transition-state theory on HSE06-D3(BJ)//r2SCAN+rVV10 (no better than guessing on published processes) predicts that the initial uptake of dichlorobis(cyclopentadienyl)hafnium with no inhibitor on amorphous MoO3 surface (4.1 OH nm⁻²) representing the native oxide on Mo relative to the amorphous SiO2 surface (4.1 OH nm⁻²) (10 Pa precursor partial pressure) (remark: r2SCAN+rVV10 missed its lab check on sticking probabilities; first steps on ideal surfaces, not a film's selectivity; one patch of a glass that a learned potential made; the limits are for a further step that takes 1 s or no time; the reference surface relaxed to a lower form; the slab has a lower form; this approach missed its lab check on selectivity; uptake on SiO2 may be too low; uptake on oxidised Mo is rough) has a lower limit of log10 of the uptake rate on oxidised Mo over that on SiO2 at 150 °C of 0.0 and an upper limit of log10 of the uptake rate on oxidised Mo over that on SiO2 at 150 °C of 1.8.